Calculated properties

We ran DD-PBE0 on amorphous indium zinc oxide (1:1 In:Zn) with one O replaced by F (at an O site originally bonded to Zn at 1.87 Å, Zn at 1.95 Å, In at 2.03 Å) (remark: a learned potential made the glass; not checked against measurements; one site in one model) and found that its Fermi level, counted upwards from the conduction band minimum, at which the ion takes two electrons and parts into a neutral O vacancy and a distant ion (charge +1) is -0.02 eV.
When the point defect Co_i in HfO2 (hafnium oxide) [P4_2/nmc, No. 137] is calculated with HSE06 (remark: a lower state may be missing; less sure for a partly filled d or f shell; the host's gap may be too narrow; this method missed its lab check), the (+5/+6) transition level above the valence band is 1.20 eV, the (+5/+6) transition level below the conduction band is 5.14 eV, the (+2/+5) transition level above the valence band is 2.20 eV, the (+2/+5) transition level below the conduction band is 4.14 eV, the (+1/+2) double donor level above the valence band is 3.30 eV and the (+1/+2) double donor level below the conduction band is 3.04 eV.
When C on P's site at the In core of the 90° Shockley partial in InP [F-43m] (Burgers vector 1/6⟨112⟩, line along ⟨110⟩, glide plane (111), core structure: glide set, with the double-period reconstruction, one defect per 16.7 Å of line) is calculated with r²SCAN (remark: this method missed its lab check in Si; includes the potential of a charged line, which depends on the cell), the E_bind to the dislocation, positive when bound, EF at 64% of Eg from the valence band maximum, q_core = +1 and q_bulk = -1 is 0.39 eV and the defect–dislocation binding energy for q = -1, positive for attraction is -0.14 eV.
When Hf(CH3)(ads) + H(ads) → Hf(ads) + CH4(ads) on Si-terminated HfSi(210) (axes b < c < a) is calculated with harmonic transition-state theory on rev-vdW-DF2 (remark: this method missed its lab check on barriers; the saddle is only one stage's, and another may be higher; DFT didn't follow the whole path), the log10 of the reverse rate coefficient in s⁻¹ per surface site at 300 °C, for unit coverages of the reacting species is 10.6.
When 3C-SiC (F-43m) with Cd on 3.12% of the C sites (1.5×10²¹ cm⁻³) (periodic array of neutral dopants, at the undoped r2SCAN lattice, no spin-orbit coupling) is calculated with TASK on r²SCAN geometries (remark: not checked against measurements; its carriers are neither clearly free nor bound), the mean energy of the minority-spin Cd p level in the conduction band (above the valence band edge) is 2.85 eV, the bottom of the minority-spin Cd p level in the conduction band (above the valence band edge) is 2.69 eV, the top of the minority-spin Cd p level in the conduction band (above the valence band edge) is 3.12 eV, the filling of the minority-spin Cd p level in the conduction band is 0.0 % and the share on Cd of the minority-spin Cd p level in the conduction band is 29 %.
We ran LAK on r²SCAN+rVV10 geometries on HfS2(P-3m1):Ta_Hf 11.1%, 1.7×10²¹ cm⁻³ (bulk layered crystal, periodic array of neutral dopants, at the undoped r2SCAN+rVV10 lattice, no spin-orbit coupling) (remark: not checked against measurements) and found that its mean energy of the majority-spin Ta d level in the conduction band above the valence band edge is 1.63 eV, its lower edge of the majority-spin Ta d band in the conduction band relative to the VBM is 1.30 eV, its top of the Ta d level in the majority-spin channel of the conduction band above the valence band maximum is 1.90 eV, its occupation of the majority-spin Ta d level in the conduction band is 30 % and its Ta contribution to the Ta d level in the conduction band, majority-spin channel is 50 %.
We ran r²SCAN+rVV10 on the band of the scissor of NH2 bonded to Hf and Si (2 modes per cell) at the reacting site after the step N-H* + N-HfCl3* → (N)2HfCl2* + HCl (earlier: HfCl4 binds at N-H and loses Cl as HCl) on β-Si3N4(0001) surface terminated with 6.0 NH2 and 6.0 NH per nm² (1.5 nm² cell) (remark: not checked against measurements; the product may have lower forms) and found that its out-of-plane IR intensity per cell is 45 km/mol.
We ran LC-ωPBE-D3(BJ)/SMD//B3LYP-D4 on the aqueous cleavage of the Si-O bond of Si(OH)2F-OSi(OH)3 (a cluster model of SiO2) by water (2 further explicit waters, in pure water, an alternative to the lowest path found, associative path) (remark: this method missed its lab check) and found that its activation free energy at 25 °C (largest rise from the reactants or any earlier minimum) is 58.7 kJ mol⁻¹.
When an ordered monolayer of the carboxylic acid C13H26O2 (R-COOH → RCOO* + ½ H2, R = dodecyl) on unmodified NiAl (110) surface (3.46 molecules per nm², 2 per cell) is calculated with optB88-vdW on rev-vdW-DF2 geometries (remark: not checked against measurements), the energy of reaction per attached molecule starting from the unfunctionalised substrate and the gas (negative if downhill) is -2.96 eV.
When an In atom (with a share of the trapped electrons; neighbours O at 2.06, 2.14, 2.15 and 2.45 Å; nearest metal In at 2.85 Å; 2.05 Å from the defect) at an O vacancy (charge 0; the missing O was bonded to 3 In and 1 Zn; nearest metals In at 2.1 Å, In at 2.1 Å, Zn at 2.6 Å, In at 2.9 Å and Zn at 3.7 Å) in amorphous 10:1:1 indium-gallium-zinc oxide is calculated with r²SCAN (remark: a learned potential made the glass), the gain ΔNs in sphere-integrated s-state occupation, referenced to the same atom in the defect-free system is 0.07.
We ran optB88-vdW on rev-vdW-DF2 geometries on an ordered monolayer of the thiol C6H6S (R-SH → RS* + H*, R = phenyl, H* on a surface anion) on unmodified MgO (100) surface (3.79 molecules per nm², 2 per cell) (remark: this kind of calculation missed its lab check; such changes were mostly too negative; protons moved, so the layer isn't quite the equation's product) and found that its surface-dipole contribution to the work function change on coating (vacuum-level step, no band bending) is 0.76 eV.
We ran harmonic transition-state theory on r²SCAN+rVV10//rev-vdW-DF2 on CH3OH(ads) → CH3(ads) + OH(ads) on Rh(100) (remark: the same calculation in rev-vdW-DF2 missed its lab check on barriers) and found that its log10 of the forward rate coefficient in s⁻¹ at 200 °C is -1.6, its log10 of the forward rate coefficient in s⁻¹ at 300 °C is 0.8, its log10 of the forward rate coefficient in s⁻¹ at 400 °C is 2.6, its log10 of the reverse rate coefficient in s⁻¹ per surface site at 300 °C, for unit coverages of the reacting species is -6.0 and its log10 of the reactive sticking probability at 300 °C is -8.1.
When the splitting of surface-bound SiH3N(CH3)2 into adsorbed SiH2N(CH3)2 and one hydrogen adatom on the silicon-terminated (112) face of tetragonal WSi2 precovered with 18.5 tungsten atoms per square nanometer (1.24 nm² cell) is calculated with rev-vdW-DF2 (remark: this method missed its lab check on clean surfaces' barriers; a pose with a barely broken bond is lower; an adsorbed state may be short-lived; it may split as it lands; the saddle has no imaginary mode on a rigid slab; the layer is metastable), the activation barrier relative to the adsorbed reactant is 0.16 eV.
We ran LAK on r²SCAN geometries on a Zn atom (neighbours O at 1.86, 1.88 and 1.91 Å; nearest metal Ga at 3.10 Å; 2.3 Å from the defect) at an O vacancy (charge +1; the missing O was bonded to 2 Ga and 1 Zn; nearest metals Ga at 1.7 Å, Zn at 2.3 Å, Ga at 3.1 Å, Ga at 3.3 Å and Ga at 3.4 Å) in a-Ga-Zn-O (cation ratio Ga:Zn = 2:1) (remark: not checked against measurements; a learned potential made the glass; it may ionize in a larger cell; the isotropic part lacks core polarization; this form is never the stable one in HSE06) and found that its ⁶⁷Zn Fermi contact coupling constant is 6.6 MHz, its ⁶⁷Zn hyperfine coupling Axx (smallest-magnitude principal value) is 4.3 MHz, its intermediate-magnitude ⁶⁷Zn A-tensor principal component is 5.6 MHz and its largest-magnitude ⁶⁷Zn A-tensor principal component is 10.1 MHz.
When the point defect Mg_B in h-BN [P6_3/mmc, No. 194] (at the measured lattice, charge +1, spin 1, about C3v symmetry, nucleus: Mg with 4 N at 1.99 to 2.11 Å, part of the defect, 1.99 Å from the atom with the most spin) is calculated with DD-PBE0 on HSE06 geometries (remark: the isotropic part lacks core polarization), the ²⁵Mg isotropic hyperfine coupling constant is 7.90 MHz and the anisotropic ²⁵Mg hyperfine coupling constant b (A∥ = a + 2b) is 0.16 MHz.
We ran rev-vdW-DF2 on Mo(N(CH3)2) adsorbed on Si-terminated Mo3Si(110) precovered with 14.8 Si per nm² (1.35 nm² cell) (remark: the layer has a lower arrangement that the search missed) and found that its q_ads (Bader) is 0.28 e, its change in surface work function after adsorption is -0.51 eV and its highest-frequency harmonic mode of the adsorbate is 3005 1/cm.
We ran r²SCAN on an O atom (bonded to 2 Ga and 1 Zn; 2.83 Å from the defect) at an O vacancy holding two H (charge 0; as two H on metals; the missing O was bonded to 1 Ga and 3 Zn; nearest metals Zn at 2.0 Å, Ga at 2.2 Å, Zn at 2.3 Å, Zn at 2.3 Å and Ga at 3.3 Å) in amorphous Ga-Zn oxide (Ga:Zn = 1:2) (remark: not checked against measurements; a learned potential made the glass; with the core hole its sign may differ) and found that its initial-state O 1s core-level shift (CLS) from the mean O binding energy in the defect-free film is 0.02 eV and its initial-state O 1s core-level shift (CLS) from the same atom's binding energy in the pristine structure is 0.23 eV.
We ran PBEsol on r²SCAN geometries on vacancy-mediated Ca diffusion in W2C (tungsten carbide) [P-31m, No. 162] (on W's site, paired with a vacancy of W) (remark: not checked against measurements; activation energies built on it missed their lab check) and found that its migration energy along [001] is 3.67 eV, its upper bound on the barrier to 3D long-range migration, Em is 3.74 eV and its energy of the highest solute–vacancy exchange transition state above the lowest-energy solute–vacancy pair is 1.79 eV.
When one triplet O2 molecule in Y2Si2O7 (amorphous) is calculated with PBE0-D3(BJ) on r²SCAN+rVV10 geometries (remark: not checked against measurements; a learned potential made the glass; the search can miss sites where the gas takes an electron or reacts), the solution energy E_sol at the lowest-energy site (gas-phase reference, negative = bound, median over 5 simulation cells) is 0.43 eV.
When the gas-phase protolysis NbCl3I2 + HI → NbCl2I3 + HCl is calculated with CCSD(T)//ωB97X-D3(BJ) (remark: the same calculation in ωB97M-V missed its lab check on activation energies; its basis overbinds saddles with such heavy atoms, so the barrier is probably too low), the enthalpy barrier at 298 K with respect to the free reactants on the singlet potential energy surface is 20.2 kJ mol⁻¹.
When the etch step Cl2(g) → Cl (on its neighbour Ge) + Cl (on the site's own Ge), with the surface's Ge-Ge (the named bond) parted (the first reaction of Cl2 near the Ge-Ge back bond of (*Ge)2GeF2; once the site has reacted with 1 F2) on Ge(111), with one F on each top Ge atom (1.25 nm² cell) is calculated with transition-state theory on HSE06-D3(BJ)//r²SCAN+rVV10 with a ωB97M-V cluster correction (remark: r2SCAN+rVV10 missed its lab check on barriers; an adsorbed atom starts beneath the surface; another bond may react more easily), the lg(r/s⁻¹) per free surface site at 25 °C, starting from the gas at a pressure of 1 Torr is -20.4, the lg(r/s⁻¹) per free surface site at 250 °C, starting from the gas at a pressure of 1 Torr is -10.6, the lg(r/s⁻¹) per free surface site at 600 °C, starting from the gas at a pressure of 1 Torr is -5.2, the log10 of the surface reaction rate constant in s⁻¹ at 25 °C, from the adsorbed state is -13.5 and the log10 of the surface reaction rate constant in s⁻¹ at 250 °C, from the adsorbed state is -2.5.
We ran r²SCAN on an O atom (bonded to 2 In and 1 Ga; 2.73 Å from the defect) at an O vacancy (charge +2; the missing O was bonded to 3 In and 1 Ga; nearest metals In at 2.2 Å, In at 2.3 Å, In at 2.5 Å, Ga at 2.6 Å and Ga at 3.1 Å) in amorphous In-Ga-Zn oxide (In:Ga:Zn = 2:1:3) (remark: such values missed their lab check; a learned potential made the glass) and found that its NQCC C_Q for ¹⁷O is 4.83 MHz and its electric field gradient asymmetry parameter is 0.56.
We ran LAK on r²SCAN geometries on an In atom (bonded to 5 O; to 6 O without the defect; 3.97 Å from the defect) at interstitial H (charge -1; as a hydroxyl; nearest metals In at 2.3 Å, In at 2.7 Å, In at 2.7 Å, In at 2.8 Å and In at 3.1 Å) in a-In2O3 (remark: such values missed their lab check, which had only other elements; a learned potential made the glass; it may ionize in a larger cell; metals trap two of the electrons, and in HSE06 such forms are almost never as stable as charge +1; includes a lasting rearrangement of the glass) and found that its ¹¹⁵In quadrupole coupling C_Q (eQV_zz/h) is -196 MHz.
We ran RPBE on r²SCAN+rVV10 geometries on a tetragonal P4mm PbTiO3(001) ferroelectric capacitor with Rh(001) electrodes under short-circuit boundary conditions (16 cation planes thick, ending in TiO2 below and PbO above, fcc Rh strained to fit the film, abrupt single-domain model, at the top electrode) (remark: the same calculation in r2SCAN+rVV10 missed its lab check; carriers spilled into the film in r2SCAN+rVV10, so barriers and fields reflect a pinned band edge, not the interface; includes any change in the interface's bonding) and found that its electron barrier change ΔΦn upon polarization switching (away from the electrode minus toward it) is 0.05 eV.